TiVO3 (P21/m)
functional: DFT (r2SCAN)
unit cell dimension a: 4.717 angstrom
lattice constant b: 2.912 angstrom
unit cell dimension c: 7.638 angstrom
volumetric mass density: 4.782 g cm⁻³
average nearest-neighbor distance ⟨dNN⟩: 1.949 angstrom
conventional unit cell angle β: 103.6 °

YScPt (P31m), Zr_Y, 1 of 9 replaced
functional: DFT (r2SCAN)
unit cell dimension a: 7.074 angstrom
unit cell dimension c: 4.652 angstrom
average distance from the dopant site to its 15 nearest neighbors: 3.330 angstrom
per-atom volume change ΔV/V0: -1.036 %

CuAl2Se4 (I-42m), As_Se, 1 of 20 replaced
functional: DFT (r2SCAN)
unit cell dimension a: 5.271 angstrom
unit cell dimension c: 11.73 angstrom
average distance from the dopant site to its 3 nearest neighbors: 2.446 angstrom
per-atom volume change ΔV/V0: -0.395 %

Sc6Zn5Sn, (010) film, ~7 Å slab cut parallel to the {110} planes of the cubic parent structure
functional: DFT-PBEsol
unit cell dimension a: 4.720 angstrom
lattice constant b: 6.672 angstrom
average nearest-neighbor distance ⟨dNN⟩: 2.855 angstrom
thickness between the outermost atoms: 4.822 angstrom

ζ′-Au5Sn, Ni_Sn, 1 of 4 replaced
functional: DFT (r2SCAN)
unit cell dimension a: 5.061 angstrom
unit cell dimension c: 14.55 angstrom
average distance from the dopant site to its 12 nearest neighbors: 2.852 angstrom
per-atom volume change ΔV/V0: -2.443 %

ordered HfTa0.25Nb0.75N2 (Pm), Zr_Hf (site 3 of 4), 1 of 8 replaced
functional: DFT (r2SCAN)
unit cell dimension a: 7.622 angstrom
lattice constant b: 3.056 angstrom
unit cell dimension c: 7.656 angstrom
average distance from the dopant site to its 6 nearest neighbors: 2.265 angstrom
per-atom volume change ΔV/V0: 0.213 %

hexagonal Mn3Ge, Zn_Ge, 1 of 6 replaced
functional: DFT (r2SCAN)
unit cell dimension a: 5.464 angstrom
unit cell dimension c: 4.399 angstrom
average distance from the dopant site to its 12 nearest neighbors: 2.717 angstrom
per-atom volume change ΔV/V0: 1.085 %

Rh3Sn4 (R-3m)
functional: DFT (r2SCAN)
unit cell dimension a: 4.108 angstrom
unit cell dimension c: 28.85 angstrom

4H-silicon carbide, Au_Si (site 2 of 2), 1 of 16 replaced
functional: DFT (r2SCAN)
unit cell dimension a: 3.094 angstrom
unit cell dimension c: 10.22 angstrom
average distance from the dopant site to its 4 nearest neighbors: 2.133 angstrom
per-atom volume change ΔV/V0: 2.619 %

ordered Hg0.75Zn0.25Te (R3m), In_Hg (site 3 of 3), 1 of 12 replaced
functional: DFT (r2SCAN)
unit cell dimension a: 4.569 angstrom
unit cell dimension c: 45.22 angstrom
average distance from the dopant site to its 4 nearest neighbors: 2.845 angstrom
per-atom volume change ΔV/V0: 0.964 %

2H-molybdenum(IV) sulfide (P63/mmc)
functional: r2SCAN+rVV10
unit cell dimension a: 3.173 angstrom
unit cell dimension c: 12.44 angstrom
measured: a = 3.16, c = 12.294 Å (β (hP6))

thortveitite-type cobalt(II) pyrophosphate
functional: hybrid DFT (HSE06)
unit cell dimension a: 6.533 angstrom
lattice constant b: 8.396 angstrom
unit cell dimension c: 4.488 angstrom
volumetric mass density: 4.045 g cm⁻³
average nearest-neighbor distance ⟨dNN⟩: 1.625 angstrom
conventional unit cell angle β: 103.3 °